CrVO4-type TiPO4 in Cmcm; r2SCAN+U; formation energy from the elements: -2.88 eV/atom
Mg2HgCdSe4 in I-42m; DFT-HSE06; calculated smallest direct gap: 1.98 eV